Simulation summary

Al3AsSb2 (I-4m2), neutral As vacancy, 54-atom cell, from the pure elements | mBEEF (remark: doubtful: it includes the strain energy of another functional's geometry) | formation energy: 4.48 eV
LaZnPO(101) slab (P4/nmm, no. 129), 3.6 Å film | HSE06 | calculated minimum direct band gap: 2.635 eV; vs experiment: bulk LaZnPO (P4/nmm): band gap = 1.5 eV (approximate)
In3Al3N4As2 (Cm), neutral In vacancy (site 1 of 3), 36-atom cell, from the pure elements | LDA (remark: doubtful: it includes the strain energy of another functional's geometry) | formation energy: -0.17 eV
PtSi2 (Pnnm), (100) surface, 11.3 Å film | PBEsol | work function: 4.88 eV
PbZnO2 (P4mm, no. 99), 2D slab, 1 layer | r2SCAN+rVV10 | calculated bandgap energy: 0.79 eV
TaAu5 (P4/mmm), (110) surface, 8.2 Å film | r2SCAN | average distance from each atom to its closest neighbor: 2.833 Å | height difference between the highest and lowest nuclei in the film: 6.349 Å | minimum distance between any two atoms: 2.775 Å
CaNiPN, film with its surfaces parallel to the (100) planes, about 7 Å thick (on the ordered crystal's own axes), with Cd for the outermost Ca | HSE06 | calculated bandgap energy: 0.00 eV
CaMgSi2P4(100) slab (I-4, no. 82), 6.3 Å film | r2SCAN | ionization potential (IP): 5.61 eV
GaSe2 (P-1, no. 2) | r2SCAN+D3(BJ) | conduction-band effective mass: 0.30 m_0
SnTaNbO6(010) slab (Cm, no. 8), 7.7 Å film | LDA (remark: doubtful: it includes the strain energy of another functional's geometry) | E_surf: 0.83 J/m²
NaO (Immm) | HSEsol | calculated bandgap energy: 3.85 eV
Au6Ag5Ge (C2/m, no. 12) | r2SCAN | formation energy from the elements: 0.00 eV atom⁻¹
MgCdZnS3 (Imm2, no. 44) | HSE06 | cell length a: 3.989 Å | unit-cell parameter b: 3.991 Å | unit-cell edge length c: 17.04 Å | mass density: 3.651 g cm⁻³ | average distance from each atom to its closest neighbor: 2.423 Å | minimum distance between any two atoms: 2.374 Å
MgV2O4 (I41/amd, no. 141), Pt_V center, 1 in 8 | HSE06 | DOS within ~0.4 eV of EF: 0.058 states/eV per atom | spin polarisation near the Fermi level: 99.37 % | M_tot per cell: 3 μ_B | largest local spin magnetic moment μ_spin: 1.797 μ_B
VWCo2Ge2 (Pmn21, no. 31) | MACE-MPA-0 (machine-learned potential) | bulk elastic modulus: 220 GPa
Cd3Zn3TeS3Se2 (Cm), neutral Cd vacancy (next to 1 S and 3 Se), 36-atom cell, from the pure elements | MACE-MPA-0+D3(BJ) (machine-learned potential) | formation energy: 2.01 eV
rhombohedral bismuth, Co_Bi center, 1 in 32 | HSEsol (remark: doubtful) | DOS within ~0.4 eV of EF: 0.206 states/eV per atom
PdTl2F5 (P4/mmm, no. 123), V_F^0 center (1-fold site), 32-atom cell, from the pure elements | SevenNet-l3i5 (machine-learned potential) | formation energy: 2.53 eV
MnGa6 (Cmcm, no. 63), Zn_Ga center (site 2 of 3), 1 in 24 | r2SCAN | DOS within ~0.4 eV of EF: 0.291 states/eV per atom
Mn3Sb2 (R-3m, no. 166) | SevenNet-l3i5 (machine-learned potential) | formation energy from the elements: -0.05 eV atom⁻¹
Li3LaAs2(10-10) slab (P-3m1, no. 164), 7.5 Å film | HSE06 | calculated minimum direct band gap: 1.077 eV
AlB3N4 (R3m) | HSE12 | calculated minimum direct band gap: 5.900 eV
HfNb3Rh12 (Im-3m, no. 229) | PET-OMAD-S (machine-learned potential) | formation energy from the elements: -0.61 eV atom⁻¹
ZrNi4P2 (P42/mnm), neutral Zr vacancy, 28-atom cell, from the pure elements | PET-OMat-S (machine-learned potential) | formation energy: 3.63 eV